Calculated properties

1. CsZnScF6 (space group P312): r²SCAN+SOC E_f -3.45 eV atom⁻¹
2. TaAl5 (space group Amm2, #38): DFT-HSE06 average volume per atom 16.3 Å^3/atom
3. Cr2Ni5Pt (space group I4/mmm, #139): rev-vdW-DF2 (remark: doubtful) spin polarization near the Fermi level 61.66 %
4. DyRuAsO (space group P4/nmm): PBEsol+DMFT maximum long-time d-shell magnetic moment in the paramagnetic phase 0.086 μB, instantaneous d-shell moment (maximum over sites) 1.476 μB, effective mass enhancement 1.162
5. ordered Ga0.5Al0.5N (space group P3m1, #156): DFT (LDA) E_f -1.19 eV atom⁻¹
6. Rb2AgBiCl6 (space group Fm-3m, #225), on the lattice of Cs2AgBiCl6: mBJ directionally averaged hole effective mass (harmonic mean) 0.506 m₀
7. ordered LiNi2As1.5P0.5 (space group Amm2, #38): PBEsol+DMFT maximum long-time d-shell magnetic moment in the paramagnetic phase 0.064 μB, instantaneous d-shell moment (maximum over sites) 0.988 μB, effective mass enhancement 1.258
8. HfZrSe3Te (space group P3m1): r²SCAN+rVV10 DOS within ~0.2 eV of EF 0.152 states/eV per atom
9. GeSi3 (space group I-42d): DFT-HSE06 average volume per atom 20.7 Å^3/atom
10. VRuIrGa (space group F-43m): DFT (LDA) (remark: without LO-TO splitting) highest Γ-point phonon frequency 228 cm⁻¹
11. Cr3W5 (space group Im-3m): r²SCAN+rVV10 average volume per atom 14.2 Å^3/atom
12. TaTiSb (space group P4/nmm, #129): DFT-r2SCAN average volume per atom 18.8 Å^3/atom
13. BaBiSbO6 (space group P312, #149): DFT-PBEsol electron band mass 0.48 m₀
14. ordered Ge0.875Si0.125 (space group R3m, #160): DFT-r2SCAN (remark: without LO-TO splitting) highest Γ-point phonon frequency 398 cm⁻¹
15. Pb3Zr2SnO9 (space group P3m1): DFT (LDA) electron band mass 0.37 m₀
16. Pd10CdIn (space group C2/m, #12): DFT-r2SCAN average nearest-neighbor distance around In (CN = 12) 2.809 Å, average nearest-neighbor distance around Cd (CN = 12) 2.813 Å
17. MgNiP (space group P4/nmm, #129): DFT-r2SCAN average volume per atom 13.9 Å^3/atom
18. In3NAsSb (space group P3m1), -1% uniaxial strain along [1-100]: DFT-r2SCAN (remark: doubtful) intrinsic resistivity at 300 K 101.5 μΩ-cm
19. MgI2 (space group R-3m, #166): RPA@r²SCAN E_f -1.46 eV atom⁻¹ [experiment: MgI2 (hexagonal, P-3m1): formation enthalpy -366.9 kJ/mol (298 K)]
20. Cs2Li4BiSb (space group Pmm2, #25): MACE-MPA-0 (machine-learned potential) B0 17 GPa
21. In2Ga4NP4As (space group P1, #1), +1% biaxial strain in the (100) plane: DFT-PBEsol lowest zone-center optical phonon frequency (negative if imaginary) 63.45 cm⁻¹
22. Sr4Po3S (space group Pm-3m, #221): DFT-r2SCAN E_f -1.85 eV atom⁻¹
23. LuMoO4Br (space group P-1, #2), +1.6% uniaxial strain along [001]: DFT-PBEsol energy difference ΔE with respect to the unstrained lattice 1.230 meV/atom, longitudinal stress in uniaxial tension (+) or compression (−) 1.448 GPa
24. IrTiCu6 (space group P4/mmm, #123): DFT-PBEsol lowest zone-center optical phonon frequency (negative if imaginary) 115.4 cm⁻¹
25. YTeF (space group Cmcm, #63): DFT-PBEsol theoretical VBM–CBM gap 1.29 eV
26. BaScAs (space group P4/nmm): DFT-PBEsol average volume per atom 31.8 Å^3/atom
27. CoNi2Ag (space group R-3m, #166): DFT-r2SCAN density 9.556 g cm⁻³, ⟨dNN⟩ 2.484 Å, cell length a 2.594 Å, unit cell dimension c 25.43 Å, mean distance d_avg of the 12 nearest atoms from the Ag site 2.670 Å
28. KRbLaYTe4 (space group P2/m, #10), -1.6% biaxial strain in the (001) plane: DFT-PBEsol energy difference ΔE with respect to the unstrained lattice 3.220 meV/atom, mean in-plane stress (negative in compression) -0.885 GPa
29. hexagonal TaB2, +2.4% biaxial strain in the (10-10) plane, other dimensions held: PET-MAD-S 1.6 (machine-learned potential) energy difference ΔE with respect to the unstrained lattice 18.75 meV/atom, mean in-plane stress (negative in compression) 13.15 GPa
30. SrTlB2O6 (space group R-3, #148): MACE-MPA-0 (machine-learned potential) modulus of rigidity (Hill average) 24.77 GPa, E_VRH 66.68 GPa, elastic constant C11 128.9 GPa, elastic constant C12 64.71 GPa, elastic constant C13 51.44 GPa, elastic constant C33 81.42 GPa
31. Cs5H4F (space group R-3m, #166): SevenNet-l3i5 (machine-learned potential) modulus of rigidity (Hill average) 1.70 GPa, E_VRH 4.76 GPa, elastic constant C11 10.33 GPa, elastic constant C12 8.56 GPa, elastic constant C13 5.76 GPa, elastic constant C33 12.54 GPa
32. ScNbS4 (space group C2/m, #12): LC-ωPBE theoretical direct gap Eg,dir 6.488 eV